Computed values

Q: What does r²SCAN give for the In6ReO12(21-31) surface in R-3, #148?
A: The E_surf is 0.92 J/m².

Task: estimate the GGA-PBEsol result for the (211) surface of PrCd3 in Fm-3m.
Answer: E_surf 0.96 J/m²

Q: What does r²SCAN give for the (10-10) surface of Co2NiGa3 in P-3m1?
A: The E_surf is 1.75 J/m².

Task: estimate the r²SCAN+rVV10 result for the ZnSnSbAs(0001) surface in R3m, #160.
Answer: E_surf 0.47 J/m²

Task: estimate the r²SCAN result for the RbPO3(01-12) surface in R3m, #160 (remark: may be polar).
Answer: E_surf 0.19 J/m²

Task: estimate the GGA-PBEsol result for the SmS(100) surface in Fm-3m, #225.
Answer: E_surf 0.66 J/m²

Q: What does r²SCAN give for the α-LiAlH4(11-1) surface (remark: perhaps lowered by a distortion)?
A: The E_surf is 0.22 J/m².

Q: What does r²SCAN+rVV10 give for the Fr3RbPt2BiSb3(100) surface in Pm, #6 (remark: may be polar)?
A: The E_surf is 0.34 J/m².